Computed values

With TASK on r2SCAN geometries, we obtain for 4H-SiC:Mn (P63mc, 1.56% of Si sites, [Mn] = 7.6×10²⁰ cm⁻³) (neutral dopants periodically arranged on quasi-cubic sites (4 C neighbors, symmetry 3m), undoped lattice constants from r2SCAN, SOC omitted) (remark: not checked against measurements; another form is close in energy, and other methods may prefer it) a ΔE on doping of the lowest split CBM level (minority spin) of -0.063 eV, a spectral weight, lowest split CBM level (minority spin) of 78 %, an energy shift on doping of the second-lowest component of the split conduction band minimum in the minority-spin channel of 0.103 eV and a spectral weight of the next-to-lowest minority-spin level formed by the splitting of the bottom of the conduction band of 10 %. With optB88-vdW//rev-vdW-DF2, we obtain for Ta(CH3O)5(NH3)* isomerization to Ta(CH3OH)(CH3O)4(NH2)* on ε-TaN(10-11) (N termination) (remark: this method puts whole depositions too far uphill) a ΔE_rxn (species adsorbed separately) of 0.59 eV. Calculations on the reaction Co(tmeda)Cl2* → Co(CH3N(CH2)CH2CH2N(CH3)CH3)Cl2* + H* on Co/Si-terminated CoSi(100) precovered with 2.6 N(CH3)2 per nm² (1.56 nm² cell, tmeda: tetramethylethylenediamine) with rev-vdW-DF2 (remark: the barrier may be far too high, as the path may not begin at the reactant's lowest pose) yield a d_TS(C-H), breaking bond of 1.59 Å, a magnitude of the TS imaginary frequency with the slab atoms held fixed of 702 1/cm, a q_ads(TS), net Bader charge of -0.48 e and a ZPE correction to the forward barrier of -0.15 eV. With HSE06 on r2SCAN geometries, we obtain for a Ga atom (bonded to 5 O at 1.88 to 1.98 Å) (the higher in coupling of 2 such) in a-In-Ga-O (cation ratio In:Ga = 1:5) (quenched, defect-free, sample ID 7) (remark: such values missed their lab check; a learned potential made the glass) a ⁷¹Ga quadrupole coupling constant (C_Q) of 19.5 MHz.